[PBE0-D3(BJ)/SMD//B3LYP-D4] the aqueous cleavage of the As-O bond of As(OH)2-OAs(OH)2 (a cluster model of the native oxide of a III-V compound of As) by HF with H3O⁺, 3 further explicit waters, etchant at 1 mol/L, its parts already together, direct path with no adduct (remark: this method missed its lab check; the change with temperature is unreliable): base-10 logarithm of the per-bond Eyring rate in s⁻¹ at 80 °C and a pre-associated etchant concentration of 1 mol L⁻¹ = 3.5
[ωB97M-V/C-PCM//B3LYP-D4] the aqueous cleavage of the Si-O bond of Si(CH3)2F-OSiH3 (a cluster model of a low-k organosilicate) by water, 3 further explicit waters, in pure water, associative path (remark: this method missed its lab check; the change with temperature is unreliable; a lower path may exist): log10 of the reaction rate per bond in 1/s from the Eyring equation for pure water at 80 °C = -5.9, log10 of the reaction rate per bond in 1/s from the Eyring equation for pure water at 160 °C = -4.1
[PBE0-D3(BJ)/SMD//B3LYP-D4] aqueous HF/acetic acid etch step that breaks the Si-O bond of the SiO₂ model cluster Si(OH)F₂-OSiH₃, 3 further explicit waters, etchant at 1 mol/L, its parts already together, associative path (remark: this method missed its lab check; the change with temperature is unreliable): base-10 logarithm of the per-bond Eyring rate in s⁻¹ at 80 °C and a pre-associated etchant concentration of 1 mol L⁻¹ = 5.5
[r²SCAN-D4/SMD//B3LYP-D4] cleavage of the Sn-O bond in Sn(OH)₃-OSi(OH)₃ (a model cluster for Sn silicate) by aqueous HF, 3 further explicit waters, etchant at 1 mol/L, a path on which the metal first binds the new group (remark: this method missed its lab check; the change with temperature is unreliable; the metal has fewer neighbors than in many solids, so may react far more easily than its film; the metal may hold too few waters; ωB97M-V's barriers on metals are below measured ones; forms with a further bridge, which can be much lower, were left out): common logarithm of the transition-state theory (TST) rate per bond per second in 1 molar etchant at 80 °C = 5.5